DFT results

r2SCAN gives TaNb2VO10 (Pm) (at 1.5 GPa) a longest distance from Ta to its first shell of neighbours of 2.135 Å and a change in volume of -1.322 %. PBE predicts that orthorhombic NaTaO3 (Pnma, #62) (+1% strain applied along the [001] axis) has a longest distance from Ta to its first shell of neighbours of 2.002 Å and a mean transverse strain of -0.162 %. r2SCAN gives Ta3WN4 (Imm2, #44) (biaxial ε∥ = +2%, (010) plane) a longest distance from Ta to its first shell of neighbours of 2.249 Å and a strain normal to the (010) plane of -0.910 %.